* Sn4S5Se2Te in Cm, neutral S vacancy (site 3 of 4), 24-atom cell: DFT-PBE average outward displacement of the defect's nearest neighbors 0.093 Å, largest atomic shift in the host crystal 0.518 Å